DFT results

Formula & Symmetry & System & Theory & Remark & Formation energy [eV] \\
\hline
ordered Cd₀.₆Zn₀.₄Se₀.₈Te₀.₂ & R3m, #160 & V_{Zn}⁰ center (next to 4 Se), 40-atom cell, from the pure elements & LDA & doubtful: it includes the strain energy of another functional's geometry & 3.0 \\
SnSi₁₁ (tin silicide) & C222, #21 & V_{Sn}⁰ center, 48-atom cell, Si-rich & HSE06 & doubtful: it includes the strain energy of another functional's geometry & 4.5 \\
NaSr₂InBr₆ (sodium strontium indium bromide) & R3, #146 & V_{Br}⁰ center (site 2 of 2), 30-atom cell, from the pure elements & HSE06 & - & 3.8 \\
SnClBr & Pnma, #62 & Br_{Cl}⁰ center, 24-atom cell, from the pure elements & r²SCAN+rVV10 & - & 0.3 \\
HfWTi₂O₈ (hafnium tungsten titanium oxide) & C222, #21 & V_{Ti}⁰ center, 36-atom cell, from the pure elements & HSE06 & doubtful: it includes the strain energy of another functional's geometry & 2.9 \\
Rh7Ga & Fm-3m & neutral B interstitial, 32-atom cell, Ga-rich & SevenNet-0 (machine-learned potential) & - & -0.3 \\
Y-Rh-In compound Y₃Rh₃In₂ & P6₃/mcm, #193 & In_{Rh}⁰ center, 32-atom cell, from the pure elements & r²SCAN & - & 1.3 \\
ordered AgTe₀.₅SSe₀.₅ & Cc, #9 & V_{Ag}⁰ center (next to 3 S and 1 Se), 48-atom cell, from the pure elements & r²SCAN & - & 1.1 \\
Hf4AuC2S & P-6m2 & neutral C vacancy, 32-atom cell, from the pure elements & HSE06 & doubtful: it includes the strain energy of another functional's geometry & 3.0 \\
Sr-Pt compound SrPt₃ & R3̄m, #166 & V_{Sr}⁰ center (16-fold site), 36-atom cell, Pt-rich & PBEsol & - & 0.7 \\
Nb-Mn-Ru compound Nb₆Mn₅Ru & Immm, #71 & V_{Mn}⁰ center (site 1 of 3), 24-atom cell, from the pure elements & N12 & doubtful: it includes the strain energy of another functional's geometry & 1.8 \\
V₆WO₁₂ (vanadium tungsten oxide) & R3̄, #148 & Oᵢ⁰ center, 38-atom cell, from the pure elements & HSE06 & doubtful: it includes the strain energy of another functional's geometry & -0.3 \\